RPBE//rev-vdW-DF2 predicts that CH2OH adsorbed on Rh(211) precovered with 9.4 CO per nm² (1.07 nm² cell) (remark: the same calculation in rev-vdW-DF2 missed its lab check on clean surfaces) has a formation energy (against CH4(g), H2O(g) and H2(g)) of 2.74 eV and a change in adsorption energy from the clean surface (positive if weaker) of 1.39 eV.
rev-vdW-DF2 predicts that CH2CHCH2(ads) on Ir(100) (remark: this method missed its lab check) has a formation energy (against CH4(g) and H2(g)) of 1.23 eV.